Simulation summary

formula	symmetry	method	remark	result
C6O3N6	P63/m, No. 176	r2SCAN+D4	-	lattice energy 85.8 kJ mol⁻¹
MgIn2C2	P-3m1, No. 164	G0W0 with the Wannier-Mott model (from r2SCAN)	with the binding by the Wannier-Mott model	calculated optical energy gap from BSE on top of G0W0 0.40 eV; lowest direct excitonic transition energy from G₀W₀ and the Bethe–Salpeter equation 0.40 eV
(10-11) La3CuSnSe7 surface	P63, No. 173	r2SCAN meta-GGA	-	specific surface energy 0.58 J/m^2
Cs4CrSe4	P42/nmc, No. 137	HSE06 hybrid DFT	-	calculated lowest direct bandgap 2.03 eV